DFT results

compound & symmetry & system & method & remark & result \\
\hline
Al$_{2}$O$_{3}$ (amorphous, 7.2 surface F per nm²) & - & surface F atom (bonded to Al, and to Hf of the adsorbate; 0.2 Å below the adsorbate-free surface's top heavy atom) beside intact adsorbed HfCl4, coverage 0.90 per nm² & r2SCAN on r2SCAN+rVV10 geometries & one small patch, and a learned potential made the glass; the surface is metastable, as it has a lower form; at best metastable, as a reacted form is lower & ground-state QTAIM charge of F -0.84 e; F Bader charge (core-hole state, incl. hole charge) -0.04 e \\
(0001) surface of β-Si$_{3}$N$_{4}$ with NH$_{2}$ and NH coverages of 6.0 and 6.0 nm⁻² & - & F atom (in F5Mo; bonded to Mo; 2.1 Å above the adsorbate-free surface's top heavy atom; one of 4 alike) of reacted MoF6 (split into F5H2MoN (with NH2 from the slab, with no bond to the surface) and F (on Si)), coverage 0.67 per nm² & r2SCAN on r2SCAN+rVV10 geometries & other products may be lower; less sure, as electrons probably drifted into a level that the hole pulls down & F Bader charge (core-hole state, incl. hole charge) 0.04 e; Bader electrons gained by the adsorbate upon core-hole creation (overestimates the charge transfer) 0.32 \\
monoclinic HfO2 & P21/c & S on O's site next to interstitial F, charge -1, on the O site with 3 Hf at 2.04 to 2.14 Å, atom: F with 3 Hf at 2.14 to 2.55 Å, 5 O at 2.26 to 2.58 Å and 1 S at 2.61 Å, part of the defect & r²SCAN & - & F Bader charge q (ground state) -0.80 e \\
AlN(10$\bar{1}$0) with 1 ML of NH$_{2}$ on Al and 1 ML of H on N (1 ML = one per top-layer atom of that element) & - & F atom (in F5W; bonded to W; accepting 2 H bonds from N; one of 4 alike) of the adsorbed product of the step N-H* + WF6 → N-WF5* + HF, coverage 1.08 per nm² & r2SCAN on r2SCAN+rVV10 geometries & the product may have lower forms & ground-state QTAIM charge of F -0.73 e; F Bader charge (core-hole state, incl. hole charge) -0.01 e; Bader electrons gained by the adsorbate upon core-hole creation (overestimates the charge transfer) 0.18; highest minus lowest initial-state F 1s core-level shift (CLS) among like atoms 0.31 eV \\
bare CoSi2(111), ending in a Si-Co-Si trilayer & - & F atom (in CF; bonded to C) of reacted CF2 (split into CF (on Co and Si) and F (on Si)), coverage 0.91 per nm² & r2SCAN on r2SCAN+rVV10 geometries & other products may be lower & ground-state QTAIM charge of F -0.67 e; F Bader charge (core-hole state, incl. hole charge) -0.01 e; Bader electrons gained by the adsorbate upon core-hole creation (overestimates the charge transfer) 0.62 \\
TiSi2 & Cmcm & interstitial F, another low site, F next to 1 Si and 2 Ti, 1.18 Å from the nearest ideal Si site & r²SCAN & - & net Bader charge of fluorine -0.98 e; QTAIM atomic basin volume of F 8.7 Å3 \\
hexagonal gallium nitride & - & fluorine interstitial defect, charge -1, atom: F with 6 Ga at 1.98 to 2.56 Å and 6 N at 2.31 to 2.43 Å, part of the defect & r²SCAN & - & F Bader charge q (ground state) -0.84 e \\
clean surface of InGaZnO$_{4}$ in the amorphous phase & - & F atom (bonded to Mo, and to Ga of the surface) of intact adsorbed MoF6, coverage 0.86 per nm² & r2SCAN on r2SCAN+rVV10 geometries & one small patch, and a learned potential made the glass; partly dissociated, with a bond stretched by over 18%; a bond of the surface opens & ground-state QTAIM charge of F -0.71 e; F Bader charge (core-hole state, incl. hole charge) 0.00 e; Bader electrons gained by the adsorbate upon core-hole creation (overestimates the charge transfer) 0.21 \\
hydroxylated α-cristobalite SiO$_{2}$(101) (single silanols, 4.9 OH/nm²) & - & F atom (bonded to Al) of intact adsorbed AlF3, coverage 0.61 per nm² & r2SCAN on r2SCAN+rVV10 geometries & - & ground-state QTAIM charge of F -0.84 e; F Bader charge (core-hole state, incl. hole charge) 0.03 e; Bader electrons gained by the adsorbate upon core-hole creation (overestimates the charge transfer) 0.07 \\
ruthenium & P6$_{3}$/mmc & cleavage through a sheet of interstitial F in the (0001) plane, 3.95 F per nm² or 1 per 4 primitive cells of the plane, neutral cell, cut between atomic planes 2.13 Å apart, with F on the relaxed surface after cleaving & r²SCAN & - & net Bader charge of fluorine -0.67 e; shortest F-Ru interatomic distance 2.258 Å; F height above the topmost host atom 1.67 Å \\
barium fluoride & Fm$\bar{3}$m & fluorite-type structure & r²SCAN & - & Bader charge of F (on the site beside 4 Ba and 6 F) -0.86 e; Bader charge of Ba (on the site beside 8 F) 1.71 e \\
bare (110) face of RuAl & - & F atom (in CF; bonded to C) of reacted CF3 (split into CF (on Ru) and 2 × F (on Al and Ru)), coverage 1.00 per nm² & r2SCAN on r2SCAN+rVV10 geometries & other products may be lower & ground-state QTAIM charge of F -0.66 e; F Bader charge (core-hole state, incl. hole charge) 0.01 e; Bader electrons gained by the adsorbate upon core-hole creation (overestimates the charge transfer) 0.89 \\
monoclinic gallium(III) oxide & - & carbon substituting for oxygen neighboring fluorine substituting for oxygen, charge -1, on the O site with 4 Ga at 1.87 to 2.07 Å and the O site with 3 Ga at 1.84 to 1.94 Å, atom: F with 3 Ga at 1.84 to 2.36 Å, part of the defect & r²SCAN & - & F Bader charge q (ground state) -0.80 e \\
pristine Mo(110) & - & F atom (bonded to C, and to Mo of the surface; F-C 1.45 Å, F-surface Mo 2.34 Å; one of 2 alike) of intact adsorbed hexafluorobutadiene, coverage 0.89 per nm² & r2SCAN on r2SCAN+rVV10 geometries & at best metastable, as a reacted form is lower & ground-state QTAIM charge of F -0.65 e; F Bader charge (core-hole state, incl. hole charge) 0.00 e; Bader electrons gained by the adsorbate upon core-hole creation (overestimates the charge transfer) 0.62; highest minus lowest initial-state F 1s core-level shift (CLS) among like atoms 0.27 eV \\
bare (110) face of InP & - & F atom (bonded to P of the surface) of reacted XeF2 (split into Xe (with no bond to the surface), F (on P) and F (on In)), coverage 0.68 per nm² & r2SCAN on r2SCAN+rVV10 geometries & other products may be lower & ground-state QTAIM charge of F -0.81 e; F Bader charge (core-hole state, incl. hole charge) -0.05 e; Bader electrons gained by the adsorbate upon core-hole creation (overestimates the charge transfer) 0.20 \\
Si(111), with one CH3 on each top Si atom & - & F atom (in BF2; bonded to B; one of 2 alike) of reacted BF3 (split into CH3BF2 (with CH3 from the slab, with no bond to the surface) and F (on Si)), coverage 0.87 per nm² & r2SCAN on r2SCAN+rVV10 geometries & other products may be lower & ground-state QTAIM charge of F -0.84 e; F Bader charge (core-hole state, incl. hole charge) -0.01 e; Bader electrons gained by the adsorbate upon core-hole creation (overestimates the charge transfer) 0.26 \\